Simulation summary

Task: estimate the r2SCAN ΔSCF result for an O atom (of a hydroxyl; neighbours Ga at 1.85 Å (which has 4 O), In at 2.27 Å (6 O), In at 2.40 Å (6 O); H at 0.977 Å; 0.98 Å from the defect) at interstitial H (charge -1; as a hydroxyl; nearest metals Ga at 2.3 Å, In at 2.6 Å, In at 2.8 Å, Ga at 3.0 Å and In at 3.3 Å) in amorphous indium-gallium oxide (3:1 In:Ga) (remark: a learned potential made the glass; the structure isn't a minimum in HSE06; it may ionize in a larger cell; metals trap two of the electrons, and in HSE06 such forms are almost never as stable as charge +1; includes a lasting rearrangement of the glass; without the cell's charged background, about 0.2 eV higher per unit of positive charge).
Answer: core-level O 1s binding-energy shift (relative to its element's mean in the defect-free film) 1.91 eV

Task: estimate the DFT (r2SCAN) result for rhodium aluminide (Pm-3m) (in tension along [111], other stresses relaxed) (remark: past the first instability in r2SCAN).
Answer: volume change (at 17.5% tensile strain) 7.8 %, volume change (at 20% tensile strain) 8.8 %, volume change (at 22.5% tensile strain) 9.8 %, volume change (at 25% tensile strain) 10.8 %, volume change (at 27.5% tensile strain) 11.8 % and volume change (at 30% tensile strain) 12.7 %

Q: What does DFT (r2SCAN) give for a Ga atom (with a share of the trapped electrons; neighbours O at 1.84, 1.84 and 1.89 Å; nearest metal In at 2.74 Å; 1.67 Å from the defect) at an O vacancy with one H 3.6 Å away (charge -1; as H on metal; the missing O was bonded to 3 In; the metals nearest to the vacant site are Ga at 1.7 Å, In at 1.7 Å, In at 2.3 Å, In at 3.1 Å and In at 3.1 Å) in a-InGaZnO (In:Ga:Zn = 3:1:1) (remark: not checked against measurements; a learned potential made the glass; it may ionize in a larger cell; metals trap two of the electrons, and in HSE06 such forms are almost never as stable as charge +1; without the cell's charged background, about 0.2 eV higher per unit of positive charge; with the core hole its sign may differ)?
A: The initial-state Ga 1s binding-energy shift (relative to its element's mean in the defect-free film) is -0.14 eV and the initial-state Ga 1s binding-energy shift (relative to the same atom without the defect) is 0.15 eV.

Q: What does ωB97M-V//ωB97X-D3(BJ) give for the unimolecular gas-phase decomposition of AsCl2(NiPr2) to AsCl2 + NiPr2 (remark: not checked against measurements)?
A: The bond dissociation energy at 0 K is 2.54 eV.

Q: What does r2SCAN+rVV10 give for the ligand transfer F* + AlCl2(CH3) → Cl* + AlFCl(CH3), which hands Cl to a top Zr atom (originally bonded to 5 F and 3 O) on fluorinated monoclinic ZrO2(-111) surface at a F coverage of 18.0 nm⁻² (1.33 nm² cell) (remark: this method missed its lab check on barriers; a higher saddle may lie on the way; the barrier may be largely the molecule's release from another site; the starting site has a lower form; the surface is metastable, as it has a lower form)?
A: The activation barrier (from the adsorbed state) is 0.50 eV, the transition-state energy (relative to the separated reactants) is -0.92 eV and the reverse barrier (from the adsorbed products) is 0.55 eV.

Q: What does r2SCAN+rVV10 give for the etch step *HfF + HF(g) → *HfF-F + H (on 1 O), where F is shared with Hf (HF splitting its H-F bond; once the site has reacted with 1 HF) on bare m-HfO2(001) surface (1.06 nm² cell) (remark: the surface is metastable, as it has a lower form)?
A: The zero-point correction to the adsorption energy before reaction is 0.07 eV and the zero-point correction to the reaction energy (from the separated reactants to the product) is 0.12 eV.

Q: What does hybrid DFT (HSE06) give for interstitial zinc near the interface between amorphous Al2O3 and the underlying amorphous InGaZn4O7 (4.0 Å into the amorphous Al2O3 from interface 1, bonded to 5 O at charge +2) (remark: one site in one model; shallow levels aren't counted)?
A: The stable charge across the gap of amorphous InGaZn4O7 is 2 e.

Q: What does ωB97M-V/SMD//B3LYP-D4 with no outer waters give for [AsO2(C3H2O4)(OH)]²⁻(aq) (tetrahedral, singlet, ligand bound by 1 carboxyl O; ligand, in any protonation state: malonate)?
A: The intrinsic atomic orbital charge on As is 2.10 e, the intrinsic atomic orbital charge on the malonate ligand is -1.44 e, the mean intrinsic atomic orbital charge per oxo ligand is -1.08 e, the intrinsic atomic orbital charge on the hydroxide ligand is -0.51 e and the intrinsic atomic orbital charge on the most positive H is 0.381 e.